Computed values

Compound  Space group  Functional  Result
Mg3WO6  R-3  r2SCAN shifted to the HSE06 gap  long-wavelength index of refraction 1.98; clamped-ion dielectric permittivity ε(∞) 3.91; real refractive index (589 nm) 2.03; birefringence in the long-wavelength limit 0.014; birefringence at 589 nm 0.016; V-number 26
TiPt2Zn  I4/mmm  r²SCAN  ε″ (interband, 0.5 eV) 55; ε″ (interband, 0.75 eV) 42; ε″ (interband, 1 eV) 33; ε″ (interband, 1.25 eV) 26; ε″ (interband, 1.5 eV) 21; ε″ (interband, 2 eV) 29
K2Cu3US5  Cmcm  r²SCAN  shear modulus 21.9 GPa; Young's modulus E 55.2 GPa; Poisson ratio 0.26; mass density 4.58 g/cc; modulus of hydrostatic compression 37.0 GPa; universal anisotropic index 0.77
Li3Sr2TaN4  Pnnm  r²SCAN  ratio of bulk to shear moduli (K/G) 1.68; P-wave velocity VP 5.61 km/s; S-wave velocity VS 3.23 km/s; mean sound velocity vm 3.59 km/s; characteristic Debye temperature Θ 447 K; minimum lattice thermal conductivity 1.2 W/(m K)